{"formula": "ordered NaCl₀.₆Br₀.₄(001)", "sg": "No. 12", "case": "12.8 Å film", "xc": "PBE", "remark": "doubtful: it includes the strain energy of another functional's geometry", "specific surface energy [J m⁻²]": 0.21}
{"formula": "bcc Nb(110)", "case": "7.0 Å film", "xc": "PET-OMat-S (machine-learned potential)", "specific surface energy [J m⁻²]": 2.02, "measured": "Nb (Im-3m): mean surface energy = 2.1 J/m² (high temperature, near melting point)"}
{"formula": "Nb₃VN₄(11-20)", "sg": "No. 187", "case": "5.8 Å film", "xc": "PBEsol", "specific surface energy [J m⁻²]": 2.80}
{"formula": "layered hexagonal AlN(10-10)", "case": "17.2 Å film", "xc": "PW91", "remark": "doubtful: it includes the strain energy of another functional's geometry", "specific surface energy [J m⁻²]": 1.82}